When the (1 0 0) surface of TaMgGe [P4/nmm, tetragonal] (11.9 Å film) is calculated with PET-OMat-S (machine-learned potential), the surface formation energy is 1.56 J m-2.